{"formula": "Ba2As2O7", "sg": "P-1, triclinic", "xc": "hybrid DFT (HSE06)", "volume per atom [Å³ per atom]": 17}
{"formula": "IrOsSbTeSeS", "sg": "Pc, monoclinic", "case": "ISPIN = 1", "xc": "r2SCAN+rVV10", "volume per atom [Å³ per atom]": 19}